1. tetragonal V2PaThO8 (I-4): r2SCAN+U average electron effective mass 6.30 mₑ
2. Sc4Mg (I4/mmm): r2SCAN meta-GGA log-log slope of magnetic moment versus volume 0.01, bulk modulus of elasticity 53.1 GPa
3. monoclinic LaCa2SbO6 (Pc): HSE06 hybrid DFT theoretical Eg (direct) 6.01 eV, theoretical Eg (with SOC) 5.73 eV, theoretical SOC-corrected minimum direct gap 6.01 eV
4. CaAu2Zn4 (P42/mnm): r2SCAN meta-GGA σ_abs/V for a small spherical nanoparticle in water at λ = 400–700 nm 14 μm²/μm³, σ_abs/V for a small spherical nanoparticle in water at λ = 700–1350 nm 4.4 μm²/μm³
5. Ce3BiO4 (P4/mmm): HSE06 hybrid DFT theoretical band gap Eg 0.00 eV
6. monoclinic C13H16O3Si (Cc): HSE06 hybrid DFT theoretical Eg (direct) 3.91 eV, theoretical Eg (with SOC) 3.89 eV
7. La2Pd3Si2 (C2/m): r2SCAN meta-GGA ρλ product along the least favorable axis 29.5 ×10⁻¹⁶ Ω m²
8. triclinic Ti18Mn3BaO38 (P-1): r2SCAN+U effective density of states in the valence band at 300 K 4.8e+20 cm⁻³, separation of the two highest valence bands in the VBM spin channel 0.15 eV, magnitude of the VBM offset between spin channels 1.95 eV
9. orthorhombic GaYBa2Te5 (Cmc2_1): r2SCAN+rVV10 Ba 5p orbital occupancy per atom 6.0, normalized first moment of the occupied Ba 5p projected density of states about the VBM -12.96 eV, Y 4d orbital occupancy per atom 1.8, Ga 4s orbital occupancy per atom 1.2, normalized first moment of the occupied Ga 4s projected density of states about the VBM -6.78 eV, Ga 4p orbital occupancy per atom 1.9
10. rhombohedral In2Pd3Mg2 (R-3m): r2SCAN meta-GGA heat of formation -0.60 eV atom⁻¹
11. orthorhombic Bi2CdCaSr (Cmc2_1): r2SCAN+rVV10 energy separation ΔE to the next valence band 0.22 eV
12. Ag2FeSnSe4 (Pmn21): r2SCAN+rVV10 shear modulus of elasticity 12.8 GPa, modulus of elasticity in tension 35.7 GPa, Poisson's ratio ν 0.39, crystal density 5.67 g cm⁻³, bulk modulus of elasticity 53.0 GPa, universal anisotropy factor AU 0.61
13. LaNiNpO6 (P-31c): r2SCAN+U effective mass of holes in the a–b plane 5.3 mₑ
14. cubic AgBC4N4 (P-43m): r2SCAN meta-GGA mean atomic volume 18.9 Å³/atom
15. hexagonal ordered LaI1.5Cl1.5 (P-6): r2SCAN shifted to the HSE06 gap + SOC E_onset (direct absorption, α = 1/μm) 3.64 eV, theoretical absorption edge offset above Eg 0.06 eV, E_onset (direct absorption, α = 10/μm) 4.02 eV, direct-transition absorption coefficient α(589 nm) 0.00 per μm, ideal solar cell efficiency for a 0.5 μm thick absorber with direct absorption only 0.8 %
16. tetragonal ordered Sr0.5Ca0.5CuF4 (I-4): HSE06 hybrid DFT largest magnitude of the magnetisation integrated over one Cu-centred atomic sphere 0.82 μ_B